Computed values

Compound	Space group	System	Functional	Remark	a_iso(¹¹B) [MHz]	b(¹¹B) (A∥ = a + 2b) [MHz]
h-BN	P63/mmc	C on N's site next to C on N's site, at the measured lattice, charge -1, spin 1/2, about C2v symmetry, nucleus: B with 2 N at 1.45 to 1.46 Å and 1 C at 1.50 Å, 1.5 Å from the atom with the most spin, mean of 2 alike	HSE06	in a test radical the isotropic part was over 25% off the all-electron value	-8.39	3.00
AlN (aluminum nitride)	-	B_Al–V_Al center, charge -1, spin 1, about C1 symmetry, nucleus: B with 4 N at 1.59 to 1.66 Å, part of the defect, 1.59 Å from the atom with the most spin	r²SCAN on HSE06 geometries	in a test radical the isotropic part was over 25% off the all-electron value	-13.4	1.22